DFT results

| Formula | Space group | Functional | Result |
|---|---|---|---|
| Cd3HgTe6Zn2 | #156 | Stillinger-Weber (force field) | arithmetic mean of the Voigt and Reuss shear moduli 18.95 GPa; VRH Young's modulus 50.07 GPa; C11 77.91 GPa; C12 35.69 GPa; C13 30.33 GPa; C33 71.78 GPa |
| AgCuS4Sc2 | #121 | SevenNet-l3i5 (machine-learned potential) | arithmetic mean of the Voigt and Reuss shear moduli 12.98 GPa; VRH Young's modulus 36.30 GPa; C11 72.20 GPa; C12 58.99 GPa; C13 52.48 GPa; C33 67.47 GPa |
| O4PtSrZn | #10 | DFT (PBEsol) | arithmetic mean of the Voigt and Reuss shear moduli 47.36 GPa; VRH Young's modulus 124.4 GPa; highest Γ-point phonon frequency of the simulation cell 547.4 cm^-1; excess enthalpy over a mechanical mixture of Cmmm Zn2PtO4 and Cmmm Sr2PtO4 -35.36 meV atom⁻¹; Poisson's ratio from the Hill-averaged bulk and shear moduli 0.313; speed of sound (longitudinal, polycrystalline) 4.935 km/s |
| YPtSb | F-43m | PET-OMAD-S (machine-learned potential) | arithmetic mean of the Voigt and Reuss shear moduli 52.45 GPa; VRH Young's modulus 134.8 GPa; C11 169.9 GPa; C12 71.99 GPa; C44 54.91 GPa; Poisson's ratio from the Hill-averaged bulk and shear moduli 0.285 |